Calculated properties

crystal, symmetry, system, theory, remark, result, experimental value
ordered Zn₄Al₀.₅Ga₀.₅, C2/m, -, PBEsol, -, volume 14.7 Å³/atom, -
BaPtZn, P6₃/mmc, "Al on the Zn site, 6.25% Al substitution", HSE06, -, density of states within about 0.4 eV of the Fermi level 0.349 states/eV per atom, -
ScZn₂(10-10) surface, P6₃/mmc, 4.5 Å thick film, PBEsol, -, work function 3.62 eV, -
MgPbSnSe₃(11-20) surface, P3m1, 8.3 Å thick film, LDA, -, electron affinity 3.57 eV, -
Mo3As, Pm-3n, -, r2SCAN, -, volume 15.1 Å³/atom, -
RhAu₂Bi₄, C2/m, "neutral Au monovacancy (next to 6 Bi and 2 Rh), 28-atom supercell", HSE06, -, density of states within about 0.4 eV of the Fermi level 0.404 states/eV per atom, -
ordered Si₀.₅Ge₀.₅SbSe₃, R3, -, rev-vdW-DF2, doubtful: the gap is so narrow that the bands may be inverted, hole mass (harmonic mean over directions) 0.337 m_e, -
Mo₂Ga₂C, P6₃/mmc, -, HISS, -, density of states within about 0.4 eV of the Fermi level 0.279 states/eV per atom, -
ordered CdGeP₁.₅As₀.₅, C2, -, PBEsol+D3(BJ), -, computed widest gap near the Fermi level 0.535 eV; computed gap between filled and empty levels 0.535 eV, -
Ga5N2PAs2, R3m, "(11-20) surface, 5.5 Å film", PBEsol, doubtful: the cell's symmetry or starting geometry may have kept it from a lower structure, computed band gap 0.53 eV, -
HfPb₁₁O₁₆, C222, -, DD-RSH-CAM+SOC, -, computed widest gap near the Fermi level 2.905 eV; computed gap between filled and empty levels 2.905 eV, -
La₂YNi₂B₂N₃(1 0 0) surface, I4/mmm, 7.3 Å thick film, r2SCAN, -, mean distance to the nearest neighbour 1.947 Å; distance between the film's outermost nuclei 5.571 Å; shortest distance between two atoms 1.376 Å, -
TaNb₂VN₄, P-6m2, -, HSE06, "doubtful: the average over energy may be far from the value at the Fermi level itself, and can even change the other way", density of states within about 0.4 eV of the Fermi level 0.057 states/eV per atom, -
ordered GaP₀.₁₂₅As₀.₅Sb₀.₃₇₅, R3m, "neutral interstitial As, 48-atom supercell, elemental reference states", r2SCAN+SOC, doubtful: it includes the strain energy of another functional's geometry, formation energy 3.02 eV, -
vanadium(III) oxychloride, Pmmn, -, LDA+U, -, largest spin moment on one atom 1.855 μB, "ordered moment = 1.48 μB (orthorhombic, for V, 4 K)"
Hf4Ta4Mn7Ru, P-43m, -, SevenNet-l3i5 (machine-learned potential), -, shear modulus (Hill average) 17.20 GPa; Young's modulus (Hill average) 49.95 GPa; highest zone-centre vibration of the computed cell 228.9 cm⁻¹; energy of mixing from HfTaMn2 and HfTaRu2 in the Fm-3m structure 5.627 meV/atom; Poisson's ratio (Hill average) 0.452; longitudinal speed of sound in a polycrystal 3.880 km/s, -
CsAg₃Se₂, C2/m, -, PBEsol, -, formation energy -0.43 eV/atom, -
Ba₃MgTaNbO₉, P3m1, "neutral Ba monovacancy (site 1 of 3), 30-atom supercell", PBEsol+SOC, -, "net spin moment of the cell 1.983 μB; largest spin moment on one atom 0.321 μB; largest orbital moment on one atom, in size 0.004 μB", -
Hf₂Pt₃Ni₃, P6₃/mmc, "Ti on the Hf site (site 2 of 2), sublattice concentration 1/12", PBEsol, -, substitution energy 0.50 eV, -
indium vanadate-I, -, "C on the O site (site 4 of 5), sublattice concentration 1/16", r2SCAN, -, substitution energy 7.35 eV, -
MgScPt₄Si₂, Amm2, "neutral Pt monovacancy (site 2 of 2), 24-atom supercell", r2SCAN, -, mean outward shift of the defect site's first shell of neighbours 0.005 Å; largest shift of a host atom 0.160 Å, -
Zr₄TiNbN₆, P3m1, "neutral Zr-on-Nb antisite, 48-atom supercell", mBEEF, -, density of states within about 0.4 eV of the Fermi level 0.351 states/eV per atom, -
ordered Ga₀.₇₅Al₀.₂₅Se, P3m1, "Bi on the Se site (site 5 of 8), sublattice concentration 1/24", SevenNet-l3i5+D3(BJ) (machine-learned potential), -, substitution energy 1.80 eV, -
Y2NiSi2, -, "(001) film, about 9 Å thick (on the ordered crystal's own axes)", MS0, -, work function 2.91 eV, -